Calculated properties

polar orthorhombic (Pca21) Hf0.5Zr0.5O2 with Sc on 9.38% of the cation sites and V on 9.38% of the cation sites, stress-free, one quasi-random Hf13Zr13Sc3V3O64 cell, single domain, axis 1 the long one and 3 along the polarization as counted from fluorite; r2SCAN+rVV10; clamped-ion elastic constant C33: 437 GPa
HfO2 (polar orthorhombic Pca2₁) doped with Na on 6.25% of the cation sublattice and charge-balanced by vacancies on 4.69% of O sites, stress-free, one quasi-random Hf30Na2O61 cell, single domain, axis 1 the long one and 3 along the polarization as counted from fluorite; r2SCAN+rVV10; clamped-ion elastic constant C33: 449 GPa